First-principles data

With ωB97M-V/SMD//B3LYP-D4, we obtain for the aqueous oxidation of the Ge-Ge bond of GeH3-GeH3 (a cluster model of germanium) by peracetic acid with HF (3 further explicit waters, etchant at 1 mol/L, its parts already together, one-step oxidation) (remark: this method missed its lab check; B3LYP-D4 and ωB97M-V disagree, so the saddle may be misplaced; probably too high, as this functional overestimates saddles with a long O-O bond; ωB97M-V's barriers for Ge and SiGe are far above those from measured etch rates) a Gibbs energy of activation at 25 °C taken as the largest increase from the reactants or any preceding minimum of 160.0 kJ/mol and a log10 of the Eyring rate constant per bond (s⁻¹) at 25 °C and 1 M preassociated etchant of -15.2.

Calculations on the aqueous cleavage of the Si-O bond of Si(OH)-O at a corner of the cube Si8O12, whose other corners bear H (a cluster model of SiO2) by water (helped by H3PO4) (3 further explicit waters, etchant at 1 mol/L, a second alternative to the lowest path found, associative path) with PBE0-D3(BJ)/SMD//B3LYP-D4 (remark: this method missed its lab check) yield a Gibbs energy of activation at 25 °C taken as the largest increase from the reactants or any preceding minimum of 103.0 kJ/mol.

Calculations on the aqueous oxidation of the Si-Si bond of SiH(OSiH3)2-SiH3 (a cluster model of silicon's native oxide) by H2O2 with HCl (3 further explicit waters, etchant at 1 mol/L, its parts already together, an alternative to the lowest path found, multistep oxidation) with ωB97M-V/C-PCM//B3LYP-D4 (remark: this method missed its lab check) yield a Gibbs energy of activation at 25 °C taken as the largest increase from the reactants or any preceding minimum of 132.9 kJ/mol.

Calculations on the breaking of the Ga-O bond in [Ga(OH)3-OSi(OH)3]⁻ (a model cluster for gallium silicate) by H3PO4 in aqueous solution (3 further explicit waters, etchant at 1 mol/L, a path on which the metal first binds the new group) with ωB97M-V/C-PCM//B3LYP-D4 (remark: this method missed its lab check; the metal has fewer neighbors than in many solids, so may react far more easily than its film; the metal may hold too few waters; ωB97M-V's barriers on metals are below measured ones; forms with a further bridge, which can be much lower, were left out) yield a Gibbs energy of activation at 25 °C taken as the largest increase from the reactants or any preceding minimum of 52.8 kJ/mol and a log10 of the pseudo-first-order Eyring rate constant per bond in s⁻¹ at 25 °C and 1 mol/L etchant of 3.6.

Calculations on the Ge-N bond-breaking reaction in wet etching of an oxidized germanium nitride surface (modeled as the cluster GeF3-NH2) by aqueous OH⁻ (3 further explicit waters, etchant at 1 mol/L, associative path) with DLPNO-CCSD(T)/CBS//B3LYP-D4 plus ωB97M-V/SMD solvation (remark: this method missed its lab check) yield a Gibbs energy of activation at 25 °C taken as the largest increase from the reactants or any preceding minimum of 45.8 kJ/mol and a log10 of the pseudo-first-order Eyring rate constant per bond in s⁻¹ at 25 °C and 1 mol/L etchant of 4.8.

Calculations on Si–Si bond scission by HF2⁻ in water for the silicon model cluster Si(OH)3–SiF3 (3 further explicit waters, etchant at 1 mol/L, associative path) with PBE0-D3(BJ)/SMD//B3LYP-D4 (remark: this method missed its lab check) yield a Gibbs energy of activation at 25 °C taken as the largest increase from the reactants or any preceding minimum of 31.9 kJ/mol and a log10 of the pseudo-first-order Eyring rate constant per bond in s⁻¹ at 25 °C and 1 mol/L etchant of 7.2.

Calculations on the aqueous cleavage of the Si-N bond of Si(OSiH3)(NH2)2-NHSiH3 (a cluster model of silicon oxynitride) by two HF (3 further explicit waters, etchant at 1 mol/L, its parts already together, associative path) with r²SCAN-D4/SMD//B3LYP-D4 (remark: this method missed its lab check; probably overstates the barrier, as another protonated group would leave first; another path, with a much lower barrier, may be taken instead; ωB97M-V's Si-N barriers are far below those from measured etch rates) yield a Gibbs energy of activation at 25 °C taken as the largest increase from the reactants or any preceding minimum of 25.5 kJ/mol and a log10 of the Eyring rate constant per bond (s⁻¹) at 25 °C and 1 M preassociated etchant of 8.3.

Calculations on the aqueous cleavage of the Si-Si bond of Si(SiH3)(OH)2-SiH3 (a cluster model of silicon) by F⁻ (6 further explicit waters, etchant at 1 mol/L, associative path) with PBE0-D3(BJ)/SMD//B3LYP-D4 (remark: this method missed its lab check) yield a Gibbs energy of activation at 25 °C taken as the largest increase from the reactants or any preceding minimum of 41.2 kJ/mol and a log10 of the pseudo-first-order Eyring rate constant per bond in s⁻¹ at 25 °C and 1 mol/L etchant of 5.6.

With ωB97M-V/SMD//B3LYP-D4, we obtain for the aqueous oxidation of the Si-H bond of Si(OSiH3)2(SiH3)-H (a cluster model of silicon's native oxide) by peracetic acid with HF (3 further explicit waters, etchant at 1 mol/L, its parts already together, multistep oxidation) (remark: this method missed its lab check) a Gibbs energy of activation at 25 °C taken as the largest increase from the reactants or any preceding minimum of 105.0 kJ/mol and a log10 of the Eyring rate constant per bond (s⁻¹) at 25 °C and 1 M preassociated etchant of -5.6.

With PBE0-D3(BJ)/SMD//B3LYP-D4, we obtain for the wet-etch step in which HCl in water breaks the Al-P bond of the AlP cluster model AlCl2(H2O)-PH2 (3 further explicit waters, etchant at 1 mol/L, its parts already together, a path on which the metal first binds the new group) (remark: this method missed its lab check; the metal has fewer neighbors than in many solids, so may react far more easily than its film; the metal may hold too few waters; ωB97M-V's barriers on metals are below measured ones) a Gibbs energy of activation at 25 °C taken as the largest increase from the reactants or any preceding minimum of 50.6 kJ/mol and a log10 of the Eyring rate constant per bond (s⁻¹) at 25 °C and 1 M preassociated etchant of 3.9.

Calculations on the Si–H bond of SiH(GeH3)2–H, a SiGe cluster model, cleaved by OH⁻ with N(CH3)4⁺ in water (3 further explicit waters, etchant at 1 mol/L, its parts already together, an alternative to the lowest path found, associative path) with r²SCAN-D4/SMD//B3LYP-D4 (remark: this method missed its lab check) yield a Gibbs energy of activation at 25 °C taken as the largest increase from the reactants or any preceding minimum of 67.5 kJ/mol.

With LC-ωPBE-D3(BJ)/SMD//B3LYP-D4, we obtain for the aqueous oxidation of the Si-Si bond of Si(OH)F-Si on an edge of a ten-atom cage cut from silicon and capped with H, as on a (100) face (a cluster model of silicon) by H2SO5 (3 further explicit waters, etchant at 1 mol/L, its parts already together, multistep oxidation) (remark: this method missed its lab check; a lower path may exist) a Gibbs energy of activation at 25 °C taken as the largest increase from the reactants or any preceding minimum of 83.9 kJ/mol and a log10 of the Eyring rate constant per bond (s⁻¹) at 25 °C and 1 M preassociated etchant of -1.9.

With ωB97M-V/C-PCM//B3LYP-D4, we obtain for the aqueous cleavage of the Si-O bond of Si(NH2)(OH)2-OSiH3 (a cluster model of silicon oxynitride) by F⁻ with NH4⁺ (3 further explicit waters, etchant at 1 mol/L, its parts already together, associative path) (remark: this method missed its lab check) a Gibbs energy of activation at 25 °C taken as the largest increase from the reactants or any preceding minimum of 56.6 kJ/mol and a log10 of the Eyring rate constant per bond (s⁻¹) at 25 °C and 1 M preassociated etchant of 2.9.

Calculations on the aqueous oxidation of the Ge-Si bond of Ge(OH)3-SiH3 (a cluster model of SiGe) by H2O2 with HCl (3 further explicit waters, etchant at 1 mol/L, its parts already together, multistep oxidation) with r²SCAN-D4/SMD//B3LYP-D4 (remark: this method missed its lab check; ωB97M-V's barriers for Ge and SiGe are far above those from measured etch rates) yield an overall free-energy barrier ΔG‡ (25 °C, largest climb from the reactants or any earlier minimum, even an off-pathway one) of 60.7 kJ/mol and a log10 of the Eyring rate constant per bond (s⁻¹) at 25 °C and 1 M preassociated etchant of 2.2.

With ωB97M-V/SMD//B3LYP-D4, we obtain for the wet-etch step in which H3PO4 in water breaks the Al-P bond of the AlP cluster model AlCl2(H2O)-PH2 (3 further explicit waters, etchant at 1 mol/L, a path on which the metal first binds the new group) (remark: this method missed its lab check; the vibrations don't confirm a saddle; the metal has fewer neighbors than in many solids, so may react far more easily than its film; the metal may hold too few waters; ωB97M-V's barriers on metals are below measured ones) a Gibbs energy of activation at 25 °C taken as the largest increase from the reactants or any preceding minimum of 43.8 kJ/mol and a log10 of the pseudo-first-order Eyring rate constant per bond in s⁻¹ at 25 °C and 1 mol/L etchant of 5.1.

Calculations on aqueous Si-Br hydrolysis on post-halogen-etch Si (Si(SiH3)3-Br cluster) with H3O⁺ as the acid (no further explicit waters, etchant at 1 mol/L, direct path with no adduct) with r²SCAN-D4/SMD//B3LYP-D4 (remark: this method missed its lab check; with so few waters the barrier may be far off) yield a Gibbs energy of activation at 25 °C taken as the largest increase from the reactants or any preceding minimum of 195.5 kJ/mol and a log10 of the pseudo-first-order Eyring rate constant per bond in s⁻¹ at 25 °C and 1 mol/L etchant of -21.5.

With r²SCAN-D4/SMD//B3LYP-D4, we obtain for the aqueous cleavage of the Si-O bond of SiF3-OH by water (helped by H3PO4) (3 further explicit waters, etchant at 1 mol/L, associative path) (remark: this method missed its lab check) a Gibbs energy of activation at 25 °C taken as the largest increase from the reactants or any preceding minimum of 31.3 kJ/mol and a log10 of the pseudo-first-order Eyring rate constant per bond in s⁻¹ at 25 °C and 1 mol/L etchant of 7.3.

With ωB97M-V/C-PCM//B3LYP-D4, we obtain for the water-phase oxidation of Si-Si in the silicon model cluster SiF3-SiH3 by H2O2 with the F⁻ anion (3 further explicit waters, etchant at 1 mol/L, its parts already together, an alternative to the lowest path found, multistep oxidation) (remark: this method missed its lab check) a Gibbs energy of activation at 25 °C taken as the largest increase from the reactants or any preceding minimum of 38.7 kJ/mol.

With PBE0-D3(BJ)/SMD//B3LYP-D4, we obtain for wet-chemical oxidation of the Ge–Ge bond in the germanium model Ge(OH)F2-GeH3 with aqueous H2O2 as the oxidant (3 further explicit waters, etchant at 1 mol/L, multistep oxidation) (remark: this method missed its lab check; B3LYP-D4 and ωB97M-V disagree, so the saddle may be misplaced; a lower path may exist; ωB97M-V's barriers for Ge and SiGe are far above those from measured etch rates) a Gibbs energy of activation at 25 °C taken as the largest increase from the reactants or any preceding minimum of 107.1 kJ/mol and a log10 of the pseudo-first-order Eyring rate constant per bond in s⁻¹ at 25 °C and 1 mol/L etchant of -6.0.

Calculations on the aqueous-phase attack of the OH⁻ ion that cleaves the Si–N bond of SiF3-NHSiH3 (a cluster representing silicon nitride) (6 further explicit waters, etchant at 1 mol/L, associative path) with PBE0-D3(BJ)/SMD//B3LYP-D4 (remark: this method missed its lab check; ωB97M-V's Si-N barriers are far below those from measured etch rates) yield a Gibbs energy of activation at 25 °C taken as the largest increase from the reactants or any preceding minimum of 58.7 kJ/mol and a log10 of the pseudo-first-order Eyring rate constant per bond in s⁻¹ at 25 °C and 1 mol/L etchant of 2.5.

With PBE0-D3(BJ)/SMD//B3LYP-D4, we obtain for the aqueous cleavage of the Si-N bond of SiF3-N(SiH3)2 (a cluster model of silicon nitride) by water (helped by F⁻) (3 further explicit waters, etchant at 1 mol/L, an alternative to the lowest path found, associative path) (remark: this method missed its lab check; ωB97M-V's Si-N barriers are far below those from measured etch rates) a Gibbs energy of activation at 25 °C taken as the largest increase from the reactants or any preceding minimum of 41.5 kJ/mol.

Calculations on the aqueous oxidation of the Si-Si bond of Si(OH)3-SiH2PH2 (a cluster model of phosphorus-doped silicon) by H2O2 (3 further explicit waters, etchant at 1 mol/L, multistep oxidation) with LC-ωPBE-D3(BJ)/SMD//B3LYP-D4 (remark: this method missed its lab check) yield a Gibbs energy of activation at 25 °C taken as the largest increase from the reactants or any preceding minimum of 126.9 kJ/mol and a log10 of the pseudo-first-order Eyring rate constant per bond in s⁻¹ at 25 °C and 1 mol/L etchant of -9.4.

Calculations on the attack of H3PO4(aq) that breaks the Si–N bond of Si(NH2)3-NH2 (a cluster representing silicon nitride) (2 further explicit waters, etchant at 1 mol/L, an alternative to the lowest path found, associative path) with LC-ωPBE-D3(BJ)/SMD//B3LYP-D4 (remark: this method missed its lab check; ωB97M-V's Si-N barriers are far below those from measured etch rates) yield a Gibbs energy of activation at 25 °C taken as the largest increase from the reactants or any preceding minimum of 52.0 kJ/mol.

With PBE0-D3(BJ)/SMD//B3LYP-D4, we obtain for the aqueous cleavage of the Si-H bond of Si(OSiH3)(SiH3)2-H (a cluster model of silicon's native oxide) by F⁻ with NH4⁺ (3 further explicit waters, etchant at 1 mol/L, its parts already together, associative path) (remark: this method missed its lab check) a Gibbs energy of activation at 25 °C taken as the largest increase from the reactants or any preceding minimum of 69.3 kJ/mol and a log10 of the Eyring rate constant per bond (s⁻¹) at 25 °C and 1 M preassociated etchant of 0.7.